{"formula": "hexagonal La3N2Cl", "sg": "P63/mmc", "xc": "r2SCAN", "colour CIELAB (L*)": 46, "colour CIELAB (a*)": 37, "colour CIELAB (b*)": 3, "colour CIELAB (C*)": 37}
{"formula": "Y2ScAg", "sg": "Imm2", "xc": "r2SCAN", "colour CIELAB (L*)": 77, "colour CIELAB (a*)": -5, "colour CIELAB (b*)": 2, "colour CIELAB (C*)": 5}